r2SCAN+rVV10 run on a vacancy of O at the head-to-tail 90° domain wall on (011) in polar orthorhombic (Pca21) HfO2, a twin that exchanges b and c, by the operation (a,c,b), charge 0, defect at (0.25, 0.75, 0.75) of the non-polar parent's cell, 3-fold O site, one defect per 74 Å² of wall (remark: not checked against measurements; the wall slides freely from some places) finished: defect-to-DW binding energy (positive means attraction) = 0.271 eV
r2SCAN+rVV10 run on a regular Hf-O bond near the interface of amorphous HfO2 on amorphous In2O3, 2.0 Å into the amorphous HfO2 from interface 1, total charge 0, reaction: Hf-O + H2 → Hf-H + H-O (remark: one path at one site in one model; an end point may not be fully relaxed; not checked against measurements) finished: relative energy of the initial state (zero: separated neutral site and H2 gas molecule) = 0.36 eV, transition-state energy, ETS, with the bare neutral site and H2 in the gas phase as the energy zero = 1.74 eV
HSE06 hybrid DFT run on beta-silicon nitride, Mg_Si defect, charge 0, spin 1, about Cs symmetry, nucleus: N with 2 Si at 1.73 to 1.74 Å and 1 Mg at 1.98 Å, with the most spin finished: ¹⁴N HFC principal value Aii (lowest in magnitude) = -5.68 MHz, intermediate-magnitude principal value of the ¹⁴N hyperfine tensor = -6.25 MHz, largest-magnitude principal value of the ¹⁴N hyperfine tensor = 47.0 MHz, core-polarization contribution to the ¹⁴N isotropic hyperfine coupling constant = -17.6 MHz
PBEsol + Landauer transport run on the Σ3 (77-8)/(-1-14)[1-10] asymmetric tilt grain boundary in bcc Ta (remark: the same calculation in r2SCAN missed its lab check) finished: areal resistance = 0.436 fΩ m², ⟨R⟩ for electrons impinging from the (77-8) grain = 43.2 %, ⟨R⟩ for electrons impinging from the (-1-14) grain = 44.3 %, G/A (Landauer) = 1.003 ×10¹⁵ S/m²
GGA-PBEsol run on CrB-type strontium monosilicide in No. 63, relaxed using the r2SCAN functional, c the shortest axis and b the longest finished: ⟨vF⟩ = 4.55 ×10⁵ m/s
r2SCAN+rVV10 run on perovskite BaTiO3:Ca (6 Ca_Ba per 8 f.u.), one quasirandom cell at its zero-stress lattice parameters, P42mc space group, pseudocubic axes ordered a ≤ b ≤ c (remark: not checked against measurements; the perovskite cell's tilts and polarity may come from its cation order; includes local shifts around the defects) finished: polar displacement parallel to a averaged over titanium sites = 0.000 Å, average b-axis polar displacement of titanium atoms = 0.000 Å, c component of the average Ti polar displacement = 0.162 Å
r2SCAN meta-GGA run on a-InGaZnO4 model prepared by cooling at 3 K/ps, O atom (bonded to 2 In and 2 Zn; to 1 In and 2 Zn without the defect; 4.00 Å from the defect) at an O vacancy (charge 0; the missing O was bonded to 2 Ga and 1 Zn; nearest metals Ga at 1.4 Å, Zn at 1.4 Å, Ga at 2.1 Å, Zn at 3.5 Å and Zn at 3.6 Å) (remark: such values missed their lab check; a learned potential made the glass) finished: C_Q (e²qQ/h) of ¹⁷O = -2.06 MHz, quadrupolar asymmetry = 0.38
r2SCAN+rVV10 run on wurtzite AlN with 16.7% Zn and 16.7% Ge on the cation sublattice, zero stress, one Al32Zn8Ge8N48 special quasirandom structure (SQS) finished: ECN of N = 3.9, mean interatomic distance from N to its bonded neighbors = 1.898 Å
DLPNO-CCSD(T)/CBS//B3LYP-D4 plus ωB97M-V/SMD solvation run on reaction of H2O2 with In(OH)2(AsH2)(H2O) in water to give H2O and In(OH)2(OAsH2)(H2O), undissociated species, c = 1 mol/L, pure H2O as implicit solvent only (remark: checked against only a few measurements) finished: ΔG at 25 °C = -273.3 kJ mol⁻¹
r2SCAN+SOC run on YCd3 in No. 63, relaxed using the r2SCAN functional, c the shortest axis and b the longest finished: ρ₀λ product along a (constant mean free path approximation) = 20.1 ×10⁻¹⁶ Ω m², product of bulk resistivity and electron mean free path for current along b, with constant mean free path = 17.9 ×10⁻¹⁶ Ω m², resistivity–mean free path product for transport along c, constant-λ approximation = 11.9 ×10⁻¹⁶ Ω m², ρ0λ from the directionally averaged conductivity in the constant-mean-free-path approximation = 15.9 ×10⁻¹⁶ Ω m²
ωB97X-D3(BJ) run on gaseous HiPr-fmd, name: N,N'-diisopropylformamidine finished: net charge on each CH3 group from Hirshfeld population analysis = 0.00 e, lowest net Hirshfeld charge on any CH fragment = 0.03 e, highest Hirshfeld charge on any CH group = 0.12 e, Hirshfeld atomic charge of the N with no bonds to H = -0.23 e, total Hirshfeld charge of the NH moiety = -0.01 e
DD-PBE0 run on O interstitial in an amorphous In-Ga mixed oxide (In:Ga = 3:1 by moles of metal), where, in charge state 0, a peroxide bond joins an O lying 2.04 Å from Ga and 2.14 Å from In to an O lying 2.16, 2.32 and 2.40 Å from three In atoms (remark: a learned potential made the glass; not checked against measurements, and a related check on crystals missed; one site in one model) finished: (0/2-) CTL below the CBM = 0.79 eV, (0/2-) CTL above the VBM = 2.24 eV
GGA-PBEsol run on V_O in Pt(111)/a-SiO2/Pt(111), 1.7 Å from the outermost atomic plane of the electrode at interface 2, coordinated by 2 Pt and 1 Si, 9.9×10¹³ cm⁻² (remark: one site in one model; includes a wider rearrangement of the stack; another form of the defect shifts it differently; only its sign was checked against measurements) finished: Δφbn (positive if EWF rises) = -0.19 eV
r2SCAN+rVV10 run on single W adatom on one-layer MoTe2 (remark: this method missed its lab check on barriers; the adatom is metastable, as it's lower once it enters or rearranges the surface; it may sink or react before it hops) finished: hopping diffusion barrier E_hop along the lowest-barrier direction = 0.400 eV
r2SCAN ΔSCF on r2SCAN+rVV10 geometries run on bare Si(100), with buckled dimers (p(2×2)), F atom (bonded to S; one of 4 alike) of intact adsorbed SF4, coverage 0.85 per nm² (remark: not checked against measurements; at best metastable, as a reacted form is lower) finished: F 1s core-electron binding energy shift (ΔCEBE) from F attached to S by a bond of 1.66 Å in gaseous SF4 = -3.06 eV, initial-state part of the F 1s shift (relative to F bonded to S in gaseous SF4, 1.66 Å from its heavy neighbour) = -0.31 eV, final-state (screening) part of the F 1s shift (relative to F bonded to S in gaseous SF4, 1.66 Å from its heavy neighbour) = -2.75 eV
RPBE on r2SCAN geometries run on Rh on Ta's site in amorphous Ta50N32O18, mean over sites (remark: not checked against measurements; a learned potential made the glass; some hops differ from the host atom's; sites were chosen for an easy hop of the host's atom) finished: defect-pair binding energy with a neighbouring V_Ta (positive: attractive, negative: repulsive) = -0.10 eV
r2SCAN+rVV10 with HSE06 band edges run on rhombohedral bismuth(III) telluride in No. 166, C_i defect (remark: a lower state may be missing; a further charge may be stable; this method missed its lab check) finished: lowest stable charge state q = -2 e
DD-RSH-CAM run on α-stannous oxide, F_O defect finished: shortest F–Sn bond length, q = +1 = 2.34 Å, Δr(F) from the lattice site, q = +1 = 0.01 Å
BEEF-vdW on rev-vdW-DF2 geometries run on adsorbate-free Cu2O(111), ordered monolayer of the amine C10H6F17N (R-NH2 → RNH2*, R = 1H,1H,2H,2H-perfluorodecyl), grafting density 2.15 molecules/nm², 2 per simulation cell (remark: this kind of calculation missed its lab check; such changes were mostly too negative; a non-stoichiometric surface may be more stable; includes a rearrangement of the surface) finished: ΔΦ (vacuum level shift, no band bending) = -1.20 eV
r2SCAN+rVV10 run on rock salt GaN with Zn on 6.25% of the cation sites and Mo on 2.08% of the cation sites, stress-free, one quasi-random Ga44Zn3MoN48 cell (remark: this method missed its lab check) finished: ΔE relative to wurtzite = 819.2 meV per formula unit
PBEsol ΔSCF on r2SCAN+rVV10 geometries run on hydroxylated (-111) surface of monoclinic ZrO2 with 4.5 bridging OH groups per nm², surface O atom (bonded to 2 H and Zr; donating an H bond to S; 0.5 Å above the adsorbate-free surface's top heavy atom) beside reacted MeSH (split into CH3S (on Zr) and H (on O)), θ = 0.75 nm⁻² (remark: its lab check passed, but had no case like this; other products may be lower) finished: O 1s core-level binding energy (CLBE, from the surface's pre-adsorption vacuum level, aligned to one measured peak) = 537.77 eV, oxygen 1s core-electron binding energy shift (ΔCEBE) from the same level in the substrate = 2.94 eV
r2SCAN meta-GGA run on amorphous indium gallium zinc oxide with an atomic ratio of In:Ga:Zn = 1:3:6, Ga atom (bonded to 5 O; 2.33 Å from the defect) at interstitial H (charge +1; as a hydroxyl; nearest metals Ga at 2.3 Å, Zn at 2.5 Å, In at 2.6 Å, In at 2.9 Å and Ga at 2.9 Å) (remark: not checked against measurements; a learned potential made the glass; without the cell's charged background, about 0.2 eV higher per unit of positive charge; with the core hole its sign may differ) finished: initial-state Ga 1s core-level binding energy shift relative to the Ga average in the defect-free film = -0.06 eV, initial-state contribution to the Ga 1s binding energy shift, referenced to the same atom with no defect present = 0.20 eV
ωB97M-V//PBE0-D3(BJ) run on gas-phase reaction AsH2(tBu) + H2O → AsH2(OH) + isobutane (remark: not checked against measurements; the barrier from the reactants' complex may be much higher) finished: single-step enthalpy barrier at 298 K from separated reactants = 265.6 kJ mol⁻¹, ΔG^‡ at 298 K, 1 bar for one step, referenced to isolated reactants = 308 kJ mol⁻¹, ΔG^‡ at 500 K, 1 bar for one step, referenced to isolated reactants = 339 kJ mol⁻¹, ΔG^‡ at 700 K, 1 bar for one step, referenced to isolated reactants = 369 kJ mol⁻¹
rev-vdW-DF2 run on SiF3 adsorbed on C54-TiSi2(111) with Si termination finished: nearest surface Ti distance from adsorbate Si = 2.64 Å, minimum Si(ads)-Si(surf) bond distance = 2.87 Å, internal F-Si bond length of the adsorbate = 1.62 Å
r2SCAN + Boltzmann transport with a constant mean free path run on Ni2Ga in No. 194, r2SCAN-relaxed structure (remark: this method missed its lab check; the lattice has imaginary phonons at 295 K in one or more functionals; the bands' parts of the mean Hall coefficient nearly cancel, so unequal scattering could change even its sign; so anisotropic that a polycrystal's value can lie far from the mean) finished: apparent carrier conc. n_Hall at 295 K (from magnitude of avg. RH) = 18.7 ×10²² cm⁻³, ratio of Hall mobility to mean free path (in nm) at 295 K = 0.284 cm2/V·s
ωB97X-D3(BJ) run on gaseous MgMe, name: methylmagnesium finished: Mg–C separation = 2.107 Å
RPBE on rescaled r2SCAN geometries run on palladium silicide in No. 189, bound O–vacancy pair, with the vacancy on the Pd site,, the lowest of the inequivalent Pd sites, O next to 2 Si, including the vacancy's formation, O taken from H2O with release of H2, removed Pd referred to the pure element (remark: not checked against measurements; the whole cell distorts, so it may depend much on the cell's size) finished: dissolution energy neglecting zero-point vibrations = 2.60 eV, E_sol incl. r2SCAN ZPE = 2.39 eV
LAK on r2SCAN geometries run on amorphous In2O3, O atom (bonded to 4 In at 2.03 to 2.31 Å), defect-free, melt-quenched sample 2 (remark: such values missed their lab check; a learned potential made the glass) finished: C_Q (e²qQ/h) of ¹⁷O = 1.90 MHz
r2SCAN on r2SCAN+rVV10 geometries run on Ru(0001), with a full layer of H in fcc hollows, surface Ru atom (bonded to 2 H and 9 Ru, and to C of the adsorbate; 0.1 Å above the adsorbate-free surface's top heavy atom) beside reacted 3-hexyne (turned into C6H11 (with H from the slab, on H and Ru)), coverage 0.99 per nm² (remark: other products may be lower) finished: Ru Bader charge (ground state) = 0.22 e, Bader charge on core-ionised Ru, counting the hole's positive charge = -0.12 e
r2SCAN-D4//PBE0-D3(BJ) run on gas-phase reaction GeMe4 + H2O → GeMe3(OH) + CH4 (remark: not checked against measurements) finished: ΔH_298K for the reaction = -58.2 kJ mol⁻¹
LAK on r2SCAN geometries run on amorphous indium gallium zinc oxide with an atomic ratio of In:Ga:Zn = 2:1:3, O atom (bonded to 1 In, 1 Ga and 2 Zn at 1.90 to 2.23 Å), defect-free, melt-quenched sample 2 (remark: such values missed their lab check; a learned potential made the glass) finished: C_Q (e²qQ/h) of ¹⁷O = 3.84 MHz
r2SCAN-D4/SMD//B3LYP-D4 with no outer waters and a literature proton hydration energy run on TaO(OH)3(H2O)2(aq) + H⁺ + H2PO2⁻ = Ta(H2PO2)(OH)4(H2O)(aq) + H2O, ligand, in any protonation state: hypophosphite (remark: not checked against measurements, and ωB97M-V/SMD's mean absolute error on binding constants is 8.1 log units) finished: log10 equilibrium constant (25 °C) = 11.4